DFT results

According to MACE-MPA-0 (machine-learned potential), ordered Ta0.5Nb0.5Ru [#123] has an energy of mixing from TaRu and NbRu in the P4/mmm structure of -8.431 meV/atom.
According to MACE-MPA-0+D3(BJ) (machine-learned potential), Be6NiO8 [Fm-3m] has a volume of 7 Å³/atom.
According to WC, Tl2HfCl4Br2 [#12] (remark: doubtful: it includes the strain energy of another functional's geometry) has an energy of formation of -1.5 eV/atom.
According to r²SCAN, a H atom occupying an O lattice site (H_O) (site 2 of 4) in ordered Sr0.5Ca0.5RuO3 [#38] (1 out of 18) has a density of states within about 0.4 eV of the Fermi level of 0.649 states/eV per atom.
According to GGA-PBEsol, a neutral vacant Hf site (Va_Hf) (12-fold site) in Hf6GaBi2 [#189] (supercell of 27 atoms) has a density of states within about 0.4 eV of the Fermi level of 0.603 states/eV per atom.
At the optB88-vdW level, Ag4CuIn [#156] shows a density of states within about 0.4 eV of the Fermi level of 0.280 states/eV per atom.
According to GGA-PBEsol, the (001) SrZnF4 surface [#88] (slab thickness = 8.7 Å) has an ionization energy of 8.0 eV.
At the rev-vdW-DF2 level, Nb9TeSe5 [#42] shows a volume of 20 Å³/atom.
At the HSE12s level, MgRhSi2 [#63] shows a calculated band gap of 0.0 eV.
According to GAM, a neutral vacant In site (Va_In) in AgZnIn [#156] (supercell of 27 atoms) (remark: doubtful) has a density of states within about 0.4 eV of the Fermi level of 0.335 states/eV per atom.
According to vdW-DF-cx, a neutral Se-on-Si antisite in KLaSiSe4 [P21] (28-atom cell) has a calculated widest gap near the Fermi level of 1.292 eV and a calculated gap between filled and empty levels of 1.292 eV.
According to GGA-PBEsol, the (001) wolframite InTaO4 surface [#13] (slab thickness = 10.3 Å) has an ionization energy of 6.8 eV.
At the GGA-PBEsol level, the (100) anti-ThCr2Si2-type Gd2BiO2 surface (slab thickness = 7.7 Å) shows a surface energy of 1.0 J/m2.
According to rVV10, Ge substituting for Ga (site 3 of 4) in Ga4TeSe3 [Pmn21] (1 in 16) (remark: doubtful: the moment doesn't fit the electron count, so bands are partly filled on this k-mesh) has a calculated gap between filled and empty levels of 0.000 eV.
At the TM level, a Ga atom occupying a Si lattice site (Ga_Si) in GeSiCSn [#26] (1 out of 8) (remark: doubtful: it includes the strain energy of another functional's geometry) shows a substitution energy of 0.5 eV.
At the HSE12 level, the (100) LaCoAl surface [#14] (slab thickness = 9.4 Å) (remark: doubtful: it includes the strain energy of another functional's geometry) shows a surface energy of 1.0 J/m2.
At the GGA-PBEsol level, Pt7Cu2 [#162] shows a density of states within about 0.4 eV of the Fermi level of 1.098 states/eV per atom.
At the r²SCAN level, a Hf atom occupying a Zr lattice site (Hf_Zr) (site 1 of 2) in MgZr6Sn [#187] (1 out of 18) shows a lattice constant a of 6.325 Å, a lattice constant c of 5.165 Å, a mean distance from the doped site to its 12 nearest neighbours of 3.156 Å and a change in volume per atom of -0.185 %.
At the r²SCAN level, Cd substituting for Cu in wurtzite-stannite Cu2ZnGeS4 [Pmn21] (1 in 8) shows a substitution energy of 0.8 eV.
At the WC level, the (11-20) Co3Al4 surface [#160] (slab thickness = 6.8 Å) shows a density of states within about 0.2 eV of the Fermi level of 0.826 states/eV per atom, a spin polarisation near the Fermi level of -43.44 % and a largest spin moment on one atom of 1.536 μB.
At the LDA+U level, VGeO4 [#109] shows a net moment of 0.2 μB/atom.
At the r²SCAN+rVV10 level, HfZr2N3 [#187] shows a density of states within about 0.4 eV of the Fermi level of 0.236 states/eV per atom.
At the MACE-MPA-0 (machine-learned potential) level, a Se atom occupying a Sb lattice site (Se_Sb) (5-fold site) in stibnite Sb2S3 [#62] (1 out of 16) (remark: doubtful: it includes the strain energy of another functional's geometry) shows a substitution energy of 2.0 eV.
At the r²SCAN level, the (100) surface of NiAl2 [I4/mmm] (10.0 Å film) shows a density of states within about 0.2 eV of the Fermi level of 0.524 states/eV per atom.
According to HSE, a (100) film of Pt4Ni5 (about 8 Å thick ({110} on the underlying cubic axes), with Cu for the outermost Ni) has a calculated band gap of 0.0 eV.
At the rVV10 level, a neutral vacant Ti site (Va_Ti) (site 1 of 2) in ordered Hf0.2Ti0.8S2 [#164] (supercell of 45 atoms) (remark: doubtful: the average over energy may be far from the value at the Fermi level itself, and can even change the other way) shows a density of states within about 0.4 eV of the Fermi level of 0.190 states/eV per atom.
According to GGA-PBEsol, the (0001) NiSnSb surface [#166] (slab thickness = 14.1 Å) has a surface energy of 0.6 J/m2.
According to r²SCAN, a Zn atom occupying an In lattice site (Zn_In) (site 5 of 8) in ordered InP0.375Sb0.625 [#8] (1 out of 24) has a lattice constant a of 7.671 Å, a lattice constant b of 4.432 Å, a lattice constant c of 29.41 Å, a mean distance from the doped site to its 4 nearest neighbours of 2.612 Å and a change in volume per atom of -1.268 %.
According to r²SCAN, a Co atom occupying a Mn lattice site (Co_Mn) (site 1 of 2) in Mn2FeNi [#119] (1 out of 16) has a substitution energy of -0.6 eV.
At the optB88-vdW level, the (110) surface of HfZrMoZn [F-43m] (7.0 Å film) (remark: doubtful: it includes the strain energy of another functional's geometry) shows a surface energy of 1.9 J/m2.
According to r²SCAN, the (10-10) SrPt2CuSi2 surface [#164] (slab thickness = 7.2 Å) has a density of states within about 0.2 eV of the Fermi level of 0.481 states/eV per atom.
At the r²SCAN+D3(BJ) level, Ni2CuS6 [#12] shows a mean distance from S to its 3 nearest neighbours of 2.241 Å.